{"formula": "Zr2InN", "sg": "R3m", "xc": "PBEsol", "C13 [GPa]": 94.78, "C33 [GPa]": 240.7, "C44 [GPa]": 84.97, "Poisson's ratio (Voigt–Reuss–Hill average)": 0.252, "aggregate compressional wave velocity V_P [km s⁻¹]": 5.808, "shear sound speed (polycrystalline) [km s⁻¹]": 3.345}
{"formula": "Sc₂CdS₄", "sg": "P-42m, no. 111", "xc": "HSE06", "C13 [GPa]": 25.55, "C33 [GPa]": 37.57, "C44 [GPa]": 16.29, "Poisson's ratio (Voigt–Reuss–Hill average)": 0.330, "aggregate compressional wave velocity V_P [km s⁻¹]": 4.033, "shear sound speed (polycrystalline) [km s⁻¹]": 2.030}
{"formula": "KMg4As3", "sg": "P4/mmm", "xc": "AM05", "C13 [GPa]": 7.27, "C33 [GPa]": 39.67, "C44 [GPa]": 2.70, "Poisson's ratio (Voigt–Reuss–Hill average)": 0.304}
{"formula": "VReS₃Te", "sg": "P3m1, no. 156", "xc": "r2SCAN+D3(BJ)", "C13 [GPa]": 9.86, "C33 [GPa]": 54.35, "C44 [GPa]": 12.86, "maximum site-projected spin moment [μB]": 0.878, "Poisson's ratio (Voigt–Reuss–Hill average)": 0.306}
{"formula": "Y2SSeH2", "sg": "P-3m1", "xc": "vdW-DF3-opt2", "C13 [GPa]": 41.93, "C33 [GPa]": 176.0, "C44 [GPa]": 72.91, "Poisson's ratio (Voigt–Reuss–Hill average)": 0.189, "aggregate compressional wave velocity V_P [km s⁻¹]": 6.020, "shear sound speed (polycrystalline) [km s⁻¹]": 3.728}
{"formula": "SrAl2C2", "sg": "P-3m1", "xc": "PBEsol", "C13 [GPa]": 48.64, "C33 [GPa]": 256.7, "C44 [GPa]": 100.9, "Poisson's ratio (Voigt–Reuss–Hill average)": 0.164, "aggregate compressional wave velocity V_P [km s⁻¹]": 8.142, "shear sound speed (polycrystalline) [km s⁻¹]": 5.162}
{"formula": "Zn₂BeCaO₄", "sg": "I-42m, no. 121", "xc": "PBEsol", "C13 [GPa]": 119.0, "C33 [GPa]": 87.77, "C44 [GPa]": 79.78, "Poisson's ratio (Voigt–Reuss–Hill average)": 0.334, "aggregate compressional wave velocity V_P [km s⁻¹]": 5.810, "shear sound speed (polycrystalline) [km s⁻¹]": 2.899}
{"formula": "InZnAgHf", "sg": "P4mm, no. 99", "xc": "HSE06", "C13 [GPa]": 75.96, "C33 [GPa]": 122.5, "C44 [GPa]": 57.39, "Poisson's ratio (Voigt–Reuss–Hill average)": 0.301, "aggregate compressional wave velocity V_P [km s⁻¹]": 3.861, "shear sound speed (polycrystalline) [km s⁻¹]": 2.059}
{"formula": "BiK₂LiBr₆", "sg": "R3, no. 146", "xc": "r²SCAN", "C13 [GPa]": 11.57, "C33 [GPa]": 18.28, "C44 [GPa]": 4.99, "Poisson's ratio (Voigt–Reuss–Hill average)": 0.367, "aggregate compressional wave velocity V_P [km s⁻¹]": 2.457, "shear sound speed (polycrystalline) [km s⁻¹]": 1.127}
{"formula": "PtNb", "sg": "P4/mmm, no. 123", "xc": "HSE06", "C13 [GPa]": 167.9, "C33 [GPa]": 457.3, "C44 [GPa]": 167.8, "Poisson's ratio (Voigt–Reuss–Hill average)": 0.276, "aggregate compressional wave velocity V_P [km s⁻¹]": 5.392, "shear sound speed (polycrystalline) [km s⁻¹]": 3.001}
{"formula": "InSb₂O₄Br", "sg": "P4/mmm, no. 123", "xc": "PBEsol", "C13 [GPa]": 38.04, "C33 [GPa]": 87.76, "C44 [GPa]": 26.91, "50th-percentile optical transition energy [eV]": 5.348, "Poisson's ratio (Voigt–Reuss–Hill average)": 0.281, "aggregate compressional wave velocity V_P [km s⁻¹]": 4.556}
{"formula": "MnSrAs", "sg": "P4/nmm, no. 129", "xc": "r2SCAN+D3(BJ)", "remark": "not the ground state; doubtful: it relaxed to a cell whose proportions differ from the given one's by over 8%", "C13 [GPa]": 18.29, "C33 [GPa]": 13.64, "C44 [GPa]": 20.21, "maximum site-projected spin moment [μB]": 4.120, "Poisson's ratio (Voigt–Reuss–Hill average)": 0.175, "aggregate compressional wave velocity V_P [km s⁻¹]": 3.349}